Q: What does HSE06 ΔSCF on r²SCAN+rVV10 geometries give for a Cl atom (in Cl2Hf; bonded to Hf, and to Hf of the surface) of the adsorbed product of the step O-H* + O-HfCl3* → (O)2HfCl2* + HCl (earlier: HfCl4 binds at O-H and loses Cl as HCl) on amorphous HfO2 with 6.7 OH per nm² (coverage 0.84 per nm²) (remark: not checked against measurements; one small patch, and a learned potential made the glass; the product may have lower forms)?
A: The Cl 2p3/2 BE shift (reference: Cl attached to Hf in HfCl₄ vapor) is -2.96 eV.

Task: estimate the HSE06 ΔSCF on r²SCAN+rVV10 geometries result for a Cl atom (bonded to Nb, and to Al of the surface; one of 3 alike) of intact adsorbed NbCl5 on bare α-Al2O3(0001) (coverage 0.73 per nm²) (remark: not checked against measurements; at best metastable, as a reacted form is lower).
Answer: Cl 2p3/2 core-level shift vs. the mean of the 5 Cl atoms bonded to Nb in gas-phase NbCl₅ -1.18 eV

Q: What does PBEsol ΔSCF on r²SCAN+rVV10 geometries give for a Cl atom (in Cl4Mo; bonded to Mo; Cl-Mo 2.31 Å) of the adsorbed product of the step MoCl5 → MoCl4* + Cl* on bare Au(111) (coverage 0.86 per nm²) (remark: not checked against measurements; the real surface's full reconstruction is left out; the product may have lower forms)?
A: The Cl 2p3/2 binding energy shift relative to Cl bonded to H in gas-phase HCl (work function of the adsorbate-free surface added) is -4.16 eV.

Q: What does PBEsol ΔSCF on r²SCAN+rVV10 geometries give for a Cl atom (in Cl3Ti; bonded to Ti; accepting an H bond from O; one of 3 alike) of the adsorbed product of the step O-H* + TiCl4 → O-TiCl3* + HCl on Si₀.₅Ge₀.₅(100) with Si–OH and Ge–H on every dimer, alternating sides along the dimer row (adsorption density 0.82 nm⁻²) (remark: not checked against measurements; one random arrangement of the alloy; the product may have lower forms; less sure, as electrons probably drifted into a level that the hole pulls down)?
A: The Cl 2p3/2 BE shift (reference: Cl attached to Ti in TiCl₄ vapor) is -2.23 eV.

Q: What does RPBE ΔSCF on r²SCAN+rVV10 geometries give for a Cl atom (bonded to Ta, and to Ru of the surface; one of 2 alike) of intact adsorbed TaCl5 on pristine ruthenium (0001) substrate (adsorption density 0.99 nm⁻²) (remark: not checked against measurements)?
A: The ΔEB(Cl 2p3/2) + Φ(adsorbate-free surface), relative to the average over 5 Cl bonded to Ta in gaseous TaCl₅ is -1.93 eV.

Task: estimate the PBEsol ΔSCF on r²SCAN+rVV10 geometries result for a Cl atom (in Cl4W; bonded to W, and to 2 Mo of the surface) of reacted WCl5 (split into Cl4W (on Mo and O) and Cl (on Mo)) on Mo(110)-(2×1)-O (θ = 1/2, 3-fold hollow sites) (adsorption density 0.89 nm⁻²) (remark: not checked against measurements; other products may be lower).
Answer: Cl 2p3/2 binding energy shift relative to Cl bonded to H in gas-phase HCl (work function of the adsorbate-free surface added) -3.07 eV

Q: What does HSE06 ΔSCF on r²SCAN+rVV10 geometries give for a Cl atom (bonded to Si; Cl-Si 2.03 Å) of intact adsorbed Si2Cl6 on bare, unpassivated (10-10) GaN (adsorption density 1.01 nm⁻²) (remark: not checked against measurements; partly dissociated, with a bond stretched by over 18%; at best metastable, as a reacted form is lower)?
A: The Cl 2p3/2 BE shift (reference: Cl attached to Si in Si₂Cl₆ vapor) is -1.20 eV.

Task: estimate the PBEsol ΔSCF on r²SCAN+rVV10 geometries result for a Cl atom (bonded to Hf; 4.6 Å above the adsorbate-free surface's top heavy atom) of intact adsorbed HfCl4 on α-quartz SiO2(10-10) with 7.6 vicinal silanols per nm² (coverage 0.76 per nm²) (remark: not checked against measurements).
Answer: Cl 2p3/2 BE shift (reference: Cl attached to Hf in HfCl₄ vapor) -1.59 eV